Computed values

[rev-vdW-DF2] the reaction CH2CHCHO* + O* → CH2CHCO* + OH* on Ru(0001) (remark: not checked against measurements): energy of reaction with all species adsorbed separately = 0.38 eV
[rev-vdW-DF2] the reaction chd* → cyclo[CH2CHCHCHCHCH]* + H* on Mo(110), chd: 1,3-cyclohexadiene (remark: not checked against measurements): energy of reaction with all species adsorbed separately = -0.60 eV